DFT results

LAK on r²SCAN geometries predicts that an O atom (bonded to 3 In; 2.56 Å from the defect) at interstitial H (charge -1; as a hydroxyl; nearest metals In at 2.4 Å, In at 2.5 Å, In at 2.8 Å, In at 2.9 Å and In at 2.9 Å) in a-InGaZnO (In:Ga:Zn = 4:1:1) (remark: such values missed their lab check; a learned potential made the glass; it may ionize in a larger cell; metals trap two of the electrons, and in HSE06 such forms are almost never as stable as charge +1; includes a lasting rearrangement of the glass) has a C_Q (e²qQ/h) of ¹⁷O of 4.23 MHz.

DFT (r2SCAN) gives an O atom (bonded to 1 In and 3 Ga; 3.17 Å from the defect) at an O vacancy (charge +2; the missing O was bonded to 1 In and 2 Ga; nearest metals Ga at 2.1 Å, In at 2.2 Å, Ga at 2.4 Å, Zn at 3.0 Å and Ga at 3.0 Å) in melt-quenched amorphous InGaZnO4 (quench rate 270 K/ps) (remark: such values missed their lab check; a learned potential made the glass; includes a lasting rearrangement of the glass) a C_Q (e²qQ/h) of ¹⁷O of -3.02 MHz and an asymmetry η_Q of the quadrupole coupling tensor of 0.84.

HSE06 on r²SCAN geometries gives an O atom (bonded to 4 In at 2.29 to 2.33 Å) in amorphous oxide of In and Ga in the atomic ratio 3:1 (defect-free, melt-quenched sample 4) (remark: such values missed their lab check; a learned potential made the glass; the sign means little, as η is near 1) a C_Q (e²qQ/h) of ¹⁷O of 2.69 MHz.

HSE06 on r²SCAN geometries gives an O atom (neighbours Zn at 1.97 Å (which has 4 O), Zn at 2.03 Å (4 O), In at 2.20 Å (5 O), In at 2.23 Å (6 O); 2.71 Å from the defect) at interstitial H (charge -1; as H on metal; nearest metals In at 1.9 Å, In at 2.0 Å, Zn at 3.1 Å, Zn at 3.3 Å and Zn at 3.5 Å) in a-InGaZnO (In:Ga:Zn = 2:1:2) (remark: such values missed their lab check; a learned potential made the glass; usually not the lowest form at this charge; includes a lasting rearrangement of the glass) a C_Q (e²qQ/h) of ¹⁷O of -3.04 MHz and an asymmetry η_Q of the quadrupole coupling tensor of 0.42.